Compound  Space group  Case  Method  Remark  Result
dhcp Al(0001)  P63/mmc  16.5 Å film  r2SCAN  -  average DOS within approximately ±0.2 eV of the Fermi level 0.399 states/eV per atom
lithium-intercalated graphite (LiC6)  -  (10-10)-oriented surface, 3.7 Å film  r2SCAN  -  average DOS within approximately ±0.2 eV of the Fermi level 0.169 states/eV per atom
Ag  Fm-3m  (111) surface, 16.8 Å film  LDA  doubtful: the differences between the cells may be largely numerical noise or rounding  average DOS within approximately ±0.2 eV of the Fermi level 0.285 states/eV per atom
ScTaGa2As2  F222  -  PBEsol  -  average DOS within approximately ±0.2 eV of the Fermi level 0.398 states/eV per atom
β-MoGe2(110)  I4/mmm  4.7 Å film  PBEsol  -  average DOS within approximately ±0.2 eV of the Fermi level 1.036 states/eV per atom
Ta4WTiC6(010)  C2/m  9.4 Å film  PBE  -  average DOS within approximately ±0.2 eV of the Fermi level 0.388 states/eV per atom
Hf4ZnSn  C2/m  -  PBE  -  average DOS within approximately ±0.2 eV of the Fermi level 0.457 states/eV per atom
anti-CdI2-type Ti2O  P-3m1  (10-10) surface, 12.9 Å film  PBE  -  average DOS within approximately ±0.2 eV of the Fermi level 1.048 states/eV per atom
TiGeSi  -  (001)-oriented film, about 9 Å thick (on the ordered crystal's own axes), with Pd for the outermost Ge  BLYP  -  average DOS within approximately ±0.2 eV of the Fermi level 0.663 states/eV per atom
TiP(11-20)  P63/mmc  5.2 Å film  PBEsol  -  average DOS within approximately ±0.2 eV of the Fermi level 0.593 states/eV per atom
InSb  Pmmn  -  PBE  -  average DOS within approximately ±0.2 eV of the Fermi level 0.423 states/eV per atom; average vF 11.20 10⁵ m/s
Ru2Al3  -  (001) film, about 7 Å thick, with Ge for the outermost Al  r2SCAN  doubtful  average DOS within approximately ±0.2 eV of the Fermi level 0.526 states/eV per atom
ordered W0.5Mo0.5Si2  -  (010)-oriented film, about 8 Å thick ({001} on the underlying tetragonal axes), with Ge for the outermost Si  PBE  doubtful  average DOS within approximately ±0.2 eV of the Fermi level 0.587 states/eV per atom
In4O3Te3  Cm  -  PBEsol  -  average DOS within approximately ±0.2 eV of the Fermi level 0.030 states/eV per atom
AgRu  P-6m2  (11-20) surface, 5.4 Å film  RPBE  -  average DOS within approximately ±0.2 eV of the Fermi level 1.188 states/eV per atom
MoP(10-10)  P63/mmc  11.0 Å film  PBEsol  -  average DOS within approximately ±0.2 eV of the Fermi level 0.478 states/eV per atom
Au2Ag(0001)  P-3m1  14.1 Å film  PBEsol  -  average DOS within approximately ±0.2 eV of the Fermi level 0.278 states/eV per atom
Co2FeAl  P4/mmm  (110) surface, 8.1 Å film  PBE  -  average DOS within approximately ±0.2 eV of the Fermi level 0.626 states/eV per atom; spin polarisation near the Fermi level -33.83 %; largest local spin magnetic moment μ_spin 2.840 Bohr magnetons
CoNiAl2(110)  P4/mmm  8.0 Å film  LDA  -  average DOS within approximately ±0.2 eV of the Fermi level 0.639 states/eV per atom
NiAl3  R-3m  -  PBE  -  average DOS within approximately ±0.2 eV of the Fermi level 0.318 states/eV per atom; average vF 6.608 10⁵ m/s
ordered Hf0.5Ti0.5Si2(010)  Amm2  7.2 Å film  PBE  -  average DOS within approximately ±0.2 eV of the Fermi level 0.639 states/eV per atom
ZrSi2  -  (110)-oriented film, about 7 Å thick, with Hf for the outermost Zr  PBEsol  doubtful  average DOS within approximately ±0.2 eV of the Fermi level 0.390 states/eV per atom
TiMoN  I-4m2  (100) surface, 4.2 Å film  LDA  -  average DOS within approximately ±0.2 eV of the Fermi level 0.744 states/eV per atom
SbVS4  P2/m  -  LDA (VWN)  doubtful  average DOS within approximately ±0.2 eV of the Fermi level 0.398 states/eV per atom
ZrNbN2(11-20)  P-6m2  7.7 Å film  r2SCAN  -  average DOS within approximately ±0.2 eV of the Fermi level 0.545 states/eV per atom
rhombohedral NiS(11-20)  -  14.1 Å film  r2SCAN  -  average DOS within approximately ±0.2 eV of the Fermi level 0.364 states/eV per atom
C40 TaSi2(0001)  -  13.2 Å film  PBE  -  average DOS within approximately ±0.2 eV of the Fermi level 0.656 states/eV per atom
TiVSi4(010)  Amm2  5.2 Å film  PBEsol  -  average DOS within approximately ±0.2 eV of the Fermi level 0.746 states/eV per atom
Ta4C5  I4/m  (001) surface, 8.8 Å film  optB86b-vdW  -  average DOS within approximately ±0.2 eV of the Fermi level 0.409 states/eV per atom
Tc  Fm-3m  (001) surface, 7.7 Å film  PBE  -  average DOS within approximately ±0.2 eV of the Fermi level 1.280 states/eV per atom
CrO2  -  (100)-oriented film, about 9 Å thick, with Se for the outermost O  PBEsol  -  average DOS within approximately ±0.2 eV of the Fermi level 0.418 states/eV per atom; spin polarisation near the Fermi level 71.78 %; largest local spin magnetic moment μ_spin 2.415 Bohr magnetons
bcc Mo  -  -  LDA  -  average DOS within approximately ±0.2 eV of the Fermi level 0.587 states/eV per atom; average vF 8.346 10⁵ m/s